DFT results

r²SCAN ΔSCF on r²SCAN+rVV10 geometries predicts that a surface O atom (bonded to H and Hf, and to Si of the adsorbate; 0.2 Å above the adsorbate-free surface's top heavy atom) beside intact adsorbed SiMe2Cl2 on surface-hydroxylated m-HfO2(-111) (2.3 OH_t and 2.3 OH_br per nm²) (coverage 0.76 per nm²) (remark: its lab check passed, but had no case like this; partly dissociated, with a bond stretched by over 18%; at best metastable, as a reacted form is lower) has an O 1s binding energy (referenced to the vacuum level of the adsorbate-free surface, calibrated to one measured line) of 538.01 eV, an O 1s core-level shift with respect to the substrate line of 2.81 eV, an initial-state term of ΔE_B(O 1s) relative to the substrate line of 1.59 eV and an O 1s XPS shift due to final-state effects, measured from the substrate's own peak of 1.22 eV.
r²SCAN ΔSCF on r²SCAN+rVV10 geometries gives a surface O atom (bonded to 3 Al, and to S of the adsorbate; 0.1 Å below the adsorbate-free surface's top heavy atom) beside adsorbed atomic S on pristine α-Al2O3(0001) (coverage 0.73 per nm²) (remark: its lab check passed, but had no case like this) an O 1s binding energy (referenced to the vacuum level of the adsorbate-free surface, calibrated to one measured line) of 537.23 eV, an O 1s core-level shift with respect to the substrate line of 1.89 eV, an initial-state term of ΔE_B(O 1s) relative to the substrate line of 1.95 eV and an O 1s XPS shift due to final-state effects, measured from the substrate's own peak of -0.06 eV.
r²SCAN ΔSCF on r²SCAN+rVV10 geometries gives a surface O atom (bonded to H and Si, and to Al of the adsorbate; 0.1 Å below the adsorbate-free surface's top heavy atom) beside the adsorbed product of the step O-H* + O-AlCl2* → (O)2AlCl* + HCl (earlier: AlCl3 monomer binds at O-H and loses Cl as HCl) on hydroxylated α-cristobalite SiO2(101) (single silanols, 4.9 OH/nm²) (coverage 0.61 per nm²) (remark: its lab check passed, but had no case like this; the product may have lower forms) an O 1s binding energy (referenced to the vacuum level of the adsorbate-free surface, calibrated to one measured line) of 540.53 eV, an O 1s core-level shift with respect to the substrate line of 2.56 eV, an initial-state term of ΔE_B(O 1s) relative to the substrate line of 2.06 eV and an O 1s XPS shift due to final-state effects, measured from the substrate's own peak of 0.50 eV.
r²SCAN ΔSCF on r²SCAN+rVV10 geometries gives a surface O atom (bonded to Zn, and to Sn of the adsorbate; 0.6 Å above the adsorbate-free surface's top heavy atom) beside the adsorbed product of the step O-H* + SnI4 → O-SnI3* + HI on hydroxylated (0001) surface of wurtzite ZnO with 5.6 bridging OH groups per nm² (coverage 0.92 per nm²) (remark: its lab check passed, but had no case like this; the slab has an unscreened polarization field; the slab's own field lowers the top's lines by roughly 0.2 eV against the substrate's; the product may have lower forms) an O 1s binding energy (referenced to the vacuum level of the adsorbate-free surface, calibrated to one measured line) of 532.73 eV, an O 1s core-level shift with respect to the substrate line of -0.55 eV and an initial-state term of ΔE_B(O 1s) relative to the substrate line of -0.31 eV.